DFT results

We ran optB88-vdW//rev-vdW-DF2 on the elementary step OCCHCO* + * → CHCO* + CO* on Ru(10-11) (remark: the same calculation in rev-vdW-DF2 missed its lab check) and found that its transition-state energy relative to the adsorbed reactant is 0.92 eV.

When SiCl3CH3(ads) → SiCl2CH3(ads) + Cl(ads) on Ni-terminated δ-Ni2Si(100) (axes b < a < c) is calculated with optB88-vdW//rev-vdW-DF2 (remark: the same calculation in rev-vdW-DF2 missed its lab check), the transition-state energy relative to the adsorbed reactant is 0.58 eV and the apparent activation barrier, referenced to the gas-phase reactant is -0.51 eV.

We ran r²SCAN+rVV10//rev-vdW-DF2 on NH* dissociation into H* and N* on Rh(111) with 6.0 preadsorbed NH per nm² (surface cell area 1.01 nm²) (remark: the same calculation in rev-vdW-DF2 missed its lab check on clean surfaces' barriers; the layer rearranges into a higher form than its reference, and a lower one may exist; the slab's lower magnetic state isn't used) and found that its transition-state energy relative to the adsorbed reactant is 1.19 eV, its activation barrier for the back reaction starting from separately adsorbed products is 1.17 eV and its ΔΔE_TS (covered − clean, each vs. gas phase) is 0.69 eV.

When SiHCH3(ads) → SiCH3(ads) + H(ads) on Si-terminated PtSi(011) (axes b < a < c) is calculated with optB88-vdW//rev-vdW-DF2 (remark: the same calculation in rev-vdW-DF2 missed its lab check), the transition-state energy relative to the adsorbed reactant is 0.44 eV.

When the dissociation step *AlH(CH3)2 → *AlH(CH3) + *CH3 on the (110) facet of NiAl terminated by both Al and Ni is calculated with r²SCAN+rVV10//rev-vdW-DF2 (remark: the same calculation in rev-vdW-DF2 missed its lab check), the transition-state energy relative to the adsorbed reactant is 0.31 eV and the apparent activation barrier, referenced to the gas-phase reactant is -1.78 eV.

We ran RPBE//rev-vdW-DF2 on W(N(CH3)2)* → W* + N(CH3)2* on W(110) and found that its transition-state energy relative to the adsorbed reactant is 0.56 eV.

We ran optB88-vdW//rev-vdW-DF2 on the H-transfer step from adsorbed CH3CH2CH3 to the Co(0001) surface, CH3CH2CH3* → CH3CH2CH2* + H* (remark: the same calculation in rev-vdW-DF2 missed its lab check) and found that its transition-state energy relative to the adsorbed reactant is 0.95 eV and its apparent activation barrier, referenced to the gas-phase reactant is 0.53 eV.

When *CH2NH → *CHNH + *H on CoSi2(111) (Si-terminated) is calculated with RPBE//rev-vdW-DF2, the transition-state energy relative to the adsorbed reactant is 0.96 eV and the apparent activation barrier, referenced to the gas-phase reactant is 0.07 eV.